Calculated properties

r2SCAN+D3(BJ) run on ordered InP₀.₂₅Sb₀.₇₅ (R3m), (112̄0) slab, film thickness 9.0 Å finished: conduction band minimum below the vacuum level = 3.82 eV
HSEsol run on HfSnSe₄ (P2₁/m), 2D form, 1L finished: conduction band minimum below the vacuum level = 5.09 eV
DFT (r2SCAN) run on Ba₂GeBi₂ (C2/m), (010) slab, film thickness 6.9 Å finished: conduction band minimum below the vacuum level = 2.82 eV
DFT (r2SCAN) run on PbFCl-type BaFI, (100) slab, film thickness 11.5 Å finished: conduction band minimum below the vacuum level = 1.03 eV
DFT (r2SCAN) run on Ag₂AuGaF₆ (C2/m), (010) slab, film thickness 4.3 Å finished: conduction band minimum below the vacuum level = 4.40 eV
hybrid DFT (HSE06) run on orthorhombic YNiO₃, (100) slab, film thickness 5.5 Å finished: conduction band minimum below the vacuum level = 5.19 eV
hybrid DFT (HSE06) run on Ga₂V₂O₇ (C2/m), (110) slab, film thickness 9.7 Å finished: conduction band minimum below the vacuum level = 4.36 eV
r2SCAN+D3(BJ) run on PtPd₃Se₈ (C2/m), 2D form, 1L finished: conduction band minimum below the vacuum level = 4.88 eV
hybrid DFT (HSE06) run on Pb₂HgO₂Cl₂ (C2/m), (010) slab, film thickness 5.8 Å finished: conduction band minimum below the vacuum level = 2.95 eV
AM05 run on Y₄N₂Te₃ (C2/m), (010) slab, film thickness 4.0 Å finished: conduction band minimum below the vacuum level = 2.90 eV
hybrid DFT (HSE06) run on CuAlF₆ (R3̄), (112̄0) slab, film thickness 7.3 Å finished: conduction band minimum below the vacuum level = 9.70 eV
r2SCAN+rVV10 run on double perovskite Ca₂FeOsO₆ (P2₁/c), (010) slab, film thickness 5.5 Å (remark: doubtful: the run may have ended in a false, metastable or unconverged electronic or spin state) finished: conduction band minimum below the vacuum level = 4.37 eV
DFT (r2SCAN) run on AlBiSe, 2D form finished: conduction band minimum below the vacuum level = 3.08 eV
DFT (r2SCAN) run on Ca2VO4, (010) film, about 14 Å thick (on the ordered crystal's own axes), with Mg for the outermost Ca finished: conduction band minimum below the vacuum level = 3.46 eV
DFT-PBEsol run on Lu₂TlF₇ (Cmmm), (100) slab, film thickness 13.7 Å finished: conduction band minimum below the vacuum level = 2.45 eV
optB88-vdW run on InGa₂N₂As (P3m1), (112̄0) slab, film thickness 3.6 Å finished: conduction band minimum below the vacuum level = 3.45 eV
DFT-PBEsol run on ZnO₂ (Pa3̄), (001) slab, film thickness 9.8 Å finished: conduction band minimum below the vacuum level = 3.40 eV
DFT (r2SCAN) run on CrOCl, 2D form finished: conduction band minimum below the vacuum level = 4.97 eV
r2SCAN+D3(BJ) run on RhPoBr (C2/m), 2D form, N = 3 layers finished: conduction band minimum below the vacuum level = 4.13 eV
HISS run on CsKAgSb (Ama2), (110) slab, film thickness 10.2 Å finished: conduction band minimum below the vacuum level = 1.28 eV
TPSS run on SrGeV₂O₈ (C2/m), (100) slab, film thickness 12.6 Å finished: conduction band minimum below the vacuum level = 5.01 eV
DFT (r2SCAN) run on ordered PbS₀.₂Te₀.₈ (R3̄m), (112̄0) slab, film thickness 6.7 Å finished: conduction band minimum below the vacuum level = 4.24 eV
DFT-PBEsol run on AgInTe₂ (P3m1), (112̄0) slab, film thickness 6.8 Å finished: conduction band minimum below the vacuum level = 4.34 eV
DFT (r2SCAN) run on Ba3In2Bi4, (010) film, about 7 Å thick (on the ordered crystal's own axes) finished: conduction band minimum below the vacuum level = 3.17 eV